crystal, symmetry, system, theory, remark, result
free-standing (101) slab of tetragonal (P42/nmc) ZrO2 with 6 cation layers, -, "indexed on a 3.6 × 3.6 × 5.2 Å cell, with 2 H2O taken up on each face, doped with 1 Si for Zr per 45 Å² cell, dopants in the middle layers", PBEsol on r²SCAN+rVV10 geometries, not checked against measurements; sensitive to the arrangement of H, absolute change on doping in the vacuum-level difference between the two faces 0.00 eV
gaseous RhCl(PF3)2, -, name: chlorobis(trifluorophosphine)rhodium, binary-encounter-Bethe (BEB) theory on G0W0 levels//ωB97X-D3(BJ), not checked against measurements, Maxwellian electron-impact ionization rate coefficient at Te = 2 eV 4.7e-16 m³/s; Maxwellian electron-impact ionization rate coefficient at Te = 3 eV 3.7e-15 m³/s; Maxwellian electron-impact ionization rate coefficient at Te = 5 eV 2.3e-14 m³/s; Maxwellian electron-impact ionization rate coefficient at Te = 10 eV 1.3e-13 m³/s
ceria (CeO2), Fm-3m, copper replacing cerium, DD-RSH-CAM, this charge state isn't settled, "shortest Cu–O separation, defect charge +5 1.87 angstrom; magnitude of the Cu displacement from its lattice site for defect charge +5 1.11 angstrom; shortest Cu–O separation, defect charge +4 2.00 angstrom; magnitude of the Cu displacement from its lattice site for defect charge +4 0.99 angstrom; shortest Cu–O separation, defect charge +1 1.97 angstrom; magnitude of the Cu displacement from its lattice site for defect charge +1 0.99 angstrom"
reaction Ru(EtCp)(dmpd)* → Ru(EtCp)* + dmpd* on Ru(0001) precovered with 7.5 CO per nm², -, "1.59 nm² cell, dmpd: 2,4-dimethylpentadienyl", rev-vdW-DF2, "this method missed its lab check on clean surfaces' barriers; the barrier may be too high, as the path starts above the reactants' lowest state; DFT didn't follow the whole path", "intrinsic activation energy of the surface step, from the adsorbed reactant 1.71 eV"
amorphous In-Ga mixed oxide with a molar In-to-Ga ratio of 2:1, -, "O atom (bonded to 3 In and 1 Ga; 2.85 Å from the defect) at an O vacancy holding one H (charge +1; as H on metal; the missing O was bonded to 1 In and 2 Ga; nearest metals Ga at 1.8 Å, Ga at 2.0 Å, In at 2.6 Å, In at 3.3 Å and In at 3.3 Å)", DFT-r2SCAN, "not checked against measurements; a learned potential made the glass; without the cell's charged background, about 0.2 eV higher per unit of positive charge; with the core hole its sign may differ", "O 1s BE shift (initial state only) vs. mean O BE of the defect-free film 0.42 eV; O 1s binding energy shift without final-state effects, relative to the same atom in the absence of the defect 0.17 eV"
reaction Hf(N(CH3)2)2Cp(NH)* → Hf(N(CH3)2)2CpN* + H* on Hf/N-terminated HfN(100), -, -, RPBE//rev-vdW-DF2, this method puts whole depositions too far uphill, "reaction energy relative to isolated adsorbed species, without coadsorbate interactions 0.19 eV"
Zn-site Sn near the a-Al2O3/a-InGaZn4O7 interface, -, "0.3 Å into the amorphous Al2O3 from interface 2, at a site bonded to 3 O, Fermi level at the VBM of amorphous InGaZn4O7, against grey Sn and hcp Zn", DFT-r2SCAN, one site in one model; not checked against measurements, defect formation energy E_f for q = +2 -1.69 eV; defect formation energy E_f for q = +1 -0.56 eV; defect formation energy E_f for q = 0 0.33 eV
o-HfO2, Pca21, "aluminum replacing hafnium complexed with tantalum replacing hafnium, charge +1, spin 1/2, about C1 symmetry, nucleus: Al with 6 O at 1.91 to 1.99 Å, part of the defect, 1.95 Å from the atom with the most spin", PBEsol on HSE06 geometries, the electron may be partly the host's own, aluminum-27 nuclear quadrupole coupling eQV_zz/h 3.17 MHz; spin density integrated over the atom's Voronoi cell -0.007 electrons
intermediate of the gas-phase ligand exchange Ir(EtCp)(CO)2 + AlH3 → IrH(CO)2 + AlH2(EtCp), -, "singlet state, after bond formation but before bond cleavage", r²SCAN-D4//ωB97X-D3(BJ), not checked against measurements, enthalpy relative to the separated reactants at 298 K -76.4 kJ mol⁻¹
F segregated to the coincidence interface between Cu(001) and TiN(001), -, "one impurity atom per 0.83 nm², near-coincidence match of 13:9 surface cells, in-plane rotation 33.7°, misfit accommodated by straining TiN 1.5% and 1.5%", DFT-r2SCAN, "not checked against measurements; an idealized interface, with no sites tried inside the TiN", "lowest segregation energy, referenced to a substitutional site in bulk Cu (negative values favour segregation) -2.18 eV"
amorphous GeSe, -, "reaction Ge-Ge + HCl → Ge-Cl + H-Ge of one molecule with one Ge-Ge bond, at one 2.5 Å bond picked as typical, with the attacked Ge bonded to 3 Se and 1 Ge, and the leaving Ge to 4 Ge at angles of 82°, 107° and 112° to the bond", PBE0-D3(BJ) on r²SCAN+rVV10 geometries, a learned potential made the glass, computed supercell bandgap at the Γ point prior to insertion of the molecule 1.97 eV; computed Γ-point band gap of the supercell in the pre-reaction complex 1.94 eV; computed HOMO–LUMO gap of the transition-state cell at Γ 1.80 eV; computed supercell band gap at Γ in the product state 2.17 eV
amorphous In-Ga mixed oxide with a molar In-to-Ga ratio of 3:1, -, "In atom (bonded to 6 O at 2.10 to 2.25 Å), undefected host, quenched structure no. 5", LAK on r²SCAN geometries, "such values missed their lab check, which had only other elements; a learned potential made the glass", ¹¹⁵In quadrupolar coupling constant C_Q 113 MHz
hafnon (HfSiO4), -, "antimony replacing hafnium, charge 0, spin 1/2, about D2d symmetry, nucleus: O with 1 Si at 1.62 Å and 2 Hf at 2.11 to 2.27 Å, 4.54 Å from the atom with the most spin, mean of 4 alike", r²SCAN on HSE06 geometries, "this charge is never the stable one; the sign means little, as η is near 1", ¹⁷O NQCC -2.70 MHz
"Sr and Sn co-doped wurtzite GaN (8.33% and 8.33% of cation sites, respectively)", -, "unstressed single-domain crystal, disorder represented by a single Ga40Sr4Sn4N48 quasirandom cell", DFT-PBEsol, not checked against measurements, "piezoelectric coefficient e33 0.76 C m⁻²; piezoelectric coefficient e31 -0.41 C m⁻²; piezoelectric coefficient e15 -0.34 C m⁻²; e31,f -0.65 C m⁻²"
amorphous In-Zn mixed oxide with a molar In-to-Zn ratio of 5:1, -, "O atom (bonded to 3 In; to 4 In without the defect; 3.67 Å from the defect) at interstitial H (charge -1; as a hydroxyl; nearest metals In at 2.5 Å, In at 2.5 Å, In at 2.6 Å, In at 2.9 Å and In at 2.9 Å)", DFT-r2SCAN, "not checked against measurements; a learned potential made the glass; the structure isn't a minimum in HSE06; it may ionize in a larger cell; metals trap two of the electrons, and in HSE06 such forms are almost never as stable as charge +1; includes a lasting rearrangement of the glass; without the cell's charged background, about 0.2 eV higher per unit of positive charge; with the core hole its sign may differ", "O 1s BE shift (initial state only) vs. mean O BE of the defect-free film -0.06 eV; O 1s binding energy shift without final-state effects, relative to the same atom in the absence of the defect 0.00 eV"
amorphous HfO2 between TiN(001) electrodes, -, Ti atom (bonded to 6 N at 2.08 to 2.37 Å; bonded to the added N; in the electrode's outer plane) at N on O's site (2.4 Å into the amorphous HfO2 from the electrode's outer plane) in a stack, LAK ΔSCF on r²SCAN geometries, "atoms' shifts narrowly missed their lab check; one small model of the interface; the stack has a lower, rebuilt form; includes a wider rearrangement of the stack", "Ti 2p3/2 CEBE (zero at EF, scale calibrated to one measured line) 455.07 eV; shift in the titanium 2p binding energy from its average in the interior of the electrode in the structure without the defect 0.01 eV"
"In-Ga-Zn oxide (amorphous, 1:1:4 metal atomic ratio)", -, "O atom (bonded to 1 In and 3 Zn; 3.49 Å from the defect) at interstitial H (charge -1; as a hydroxyl; nearest metals Zn at 2.3 Å, Zn at 2.5 Å, Zn at 2.5 Å, Zn at 2.6 Å and Ga at 2.9 Å)", DFT-r2SCAN, "such values missed their lab check; a learned potential made the glass; it may ionize in a larger cell; metals trap two of the electrons, and in HSE06 such forms are almost never as stable as charge +1; includes a lasting rearrangement of the glass", ¹⁷O QCC (C_Q) 1.96 MHz; quadrupolar asymmetry 0.83
"diamond(100)-(2×1), with one H on each dimer atom, after replacing 4.0 H per nm² by Br", -, "reaction H(surface) + HBr(g) → Br(surface) + H2(g), cell area 1.01 nm²", rev-vdW-DF2//r²SCAN+rVV10, r2SCAN+rVV10 missed its lab check on metals, mean energy change of the reaction on going from zero to this coverage 0.51 eV; mean energy change of the reaction on going from 1.0 nm⁻² to this coverage 0.52 eV
"barium and tungsten co-doped o-HfO2 (Pbcn), dopant contents 6.25% Ba and 6.25% W of cation sites", -, "fully relaxed Hf28Ba2W2O64 supercell, one special quasi-random structure", DFT (LDA), not checked against measurements, total energy difference with respect to the polar Pca2_1 polymorph 42.8 meV per formula unit
"MgZnO2 (space group 26, Pmc2₁) with an Sn concentration of 6.6×10²⁰ cm⁻³ on Mg sites (3.12% of them)", -, "neutral dopants arranged periodically in an ordered alloy, fixed undoped r2SCAN cell, without spin-orbit interaction", TASK on r²SCAN geometries, not checked against measurements, "dopant scattering strength for electrons 0.78 eV from the band edge at scattering vector 0.56 Å⁻¹, as rms matrix element times cell volume 250 eV Å³"
inward F diffusion at the tetragonal MoSi2(110) surface with Mo/Si termination, -, "the most weakly bound atom of an adsorbed layer of 9.3 F atoms/nm² (5 per cell), with the others left on the surface, from its most stable site on the surface to that 2.15 to 4.3 Å deep", BEEF-vdW on rescaled rev-vdW-DF2 geometries, "not checked against measurements; metastable, as a structure with a displaced host atom lies lower; a lower route may have been missed; the saddle leads to a state with another adatom moved; not the effective barrier, as the route passes a lower minimum that would trap the atom", ETS − EIS without zero-point energy 4.77 eV
single HF molecule on pristine unsupported hexagonal BL SiO2, -, in its energy well inside the pore, r²SCAN+rVV10, -, "pore dilation, mean in-plane movement of the nearest O atoms away from the guest -0.18 angstrom; pore dilation, mean in-plane movement of the nearest Si atoms away from the guest -0.02 angstrom"
RuAl(110)/FE-ZrO2(001) (Pca2_1)/RuAl(110) junction at zero bias (short circuit), -, "8 cation planes thick, CsCl-type RuAl strained to fit the film, abrupt single-domain model, polarization counted from cubic fluorite, polarized from bottom to top, with one O moved from the film's outermost layer into the electrode at the bottom interface, one per 80 Å², neutral cell", spin-polarized r²SCAN+rVV10 on geometries relaxed without spin, the same calculation in r2SCAN+rVV10 missed its lab check, "energy with that O displaced into the electrode, relative to leaving it in place 2.24 eV"
TS4 of Si-N bond breaking in Si(NH2)2(OH)-NHSiH3 (SiN_x cluster model) by H3PO4 in water, -, "2 further explicit waters, etchant at 1 mol/L, associative path; at this point: Si-N breaks", B3LYP-D4/C-PCM, -, internuclear distance of the scissile Si–N bond to the leaving group 3.279 angstrom; imaginary frequency (absolute value) 60 cm-1
silicon (100) surface in the 2×1 reconstruction with one hydrogen atom at each end of every dimer, -, "etch step (*Si)2(*SiH)Si• + CF3I(g) → (*Si)2(*SiH)SiI + CF3(g) (the dangling bond taking I from CF3I), in-plane cell area of 1.18 nm²", r²SCAN+rVV10, "for a side route, as the step probably has no barrier", dipole change Δμ per cell along the outward surface normal (TS minus starting surface) -0.04 e Å; Hirshfeld charge on the reacting Si atom at the transition state 0.01 e; Hirshfeld charge on the reacting C atom at the transition state 0.23 e; Hirshfeld charge on the reacting I atom at the transition state 0.09 e
gas-phase reaction Ru(cymene) + C6H5OH → RuH(OC6H5)(cymene), -, "second reactant: a molecular model of a phenolic hydroxyl; surface modeled: an oxidised carbon mask, or a resist; cymene: p-cymene", ωB97X-D3(BJ), -, length of the reacting H–O bond in the second reactant 0.96 angstrom; Mayer bond index for the H-O bond that reacts in the second reactant 0.96
InAlP2 (P-4m2) with Si on 1.56% of the P sites (3.4×10²⁰ cm⁻³), -, "ordered alloy, periodic array of neutral dopants, at the undoped r2SCAN lattice, no spin-orbit coupling", LAK on r²SCAN geometries, not checked against measurements, "shift of the lowest minority-spin VBM-derived level upon doping -0.072 eV; spectral weight of the lowest VBM-derived level (minority spin) 39 %; ΔE on doping, 2nd-lowest split VBM level (minority spin) 0.074 eV; spectral weight of the 2nd-lowest sublevel of the split VB edge for minority spin 43 %; shift on doping of the third-lowest level into which the valence band edge splits, minority spin 0.631 eV; weight in the minority-spin spectral function of the third-lowest split valence-band-edge level 10 %"
wurtzite GaN, -, "platinum replacing gallium, charge +1, spin 1, about Cs symmetry, nucleus: Ga with 4 N at 1.93 to 1.99 Å, 3.24 Å from the atom with the most spin, mean of 2 alike", DFT-HSE06, the ground state is unsure, ⁶⁹Ga quadrupole coupling constant 16.0 MHz; η_EFG 0.28; spin density integrated over the atom's Voronoi cell 0.007 electrons; integrated s spin density inside the atomic PAW sphere 0.001 electrons; l = 1 component of the spin population in the atom's PAW sphere 0.005 electrons; integrated d spin density inside the atomic PAW sphere 0.002 electrons
an antiparallel bilayer of MgCl2 on ZrS2 in AbC BaC stacking, -, "sites lettered from the bottom, anions in capitals, strained to a common lattice", HSE06 on r²SCAN+rVV10 geometries, not checked against measurements, computed electronic band gap 1.9 eV
α-SnO, P4/nmm, "fluorine replacing oxygen complexed with a vacancy on the oxygen sublattice, charge +1, atom: O with 4 Sn at 2.15 to 2.26 Å, 2.7 Å from the defect", HSE06 ΔSCF on r²SCAN geometries, such values missed their lab check, change in oxygen 1s binding energy from its perfect-crystal value 0.29 eV
amorphous In-Ga mixed oxide with a molar In-to-Ga ratio of 1:2, -, "In atom (bonded to 6 O at 2.00 to 2.61 Å), undefected host, quenched structure no. 7", r²SCAN with semicore states, "such values missed their lab check, which had only other elements; a learned potential made the glass", ¹¹⁵In quadrupolar coupling constant C_Q -364 MHz
W-for-Ni substitution at the Σ9 (221)[1-10] STGB of CsCl-type NiAl, -, "segregation site: most open Ni, boundary area per solute atom = 0.74 nm²", DFT-r2SCAN, not checked against measurements, "segregation energy E_seg (zero: solute substituting in bulk NiAl, negative: bound) -0.17 eV"